When a substitutional Sc impurity at the Hf site (site 2 of 2) in VZrHf2N4 (space group R3m) (1 of 8 replaced) is calculated with DFT-PBEsol (remark: doubtful), the largest atomic spin magnetic moment is 0.452 μB.
When NiMnSe2O8 (space group P-3m1) is calculated with AM05 (remark: not the ground state), the largest atomic spin magnetic moment is 4.277 μB.
When a substitutional Mo impurity at the In site in thortveitite-type indium disilicate (1 of 6 replaced) is calculated with DFT-PBEsol (remark: doubtful: two programs disagree under PBEsol), the largest atomic spin magnetic moment is 1.822 μB.
We ran DFT-HSE06 on VLiF4(010) (space group Cmmm) (film thickness 10.0 Å) and found that its largest atomic spin magnetic moment is 1.880 μB.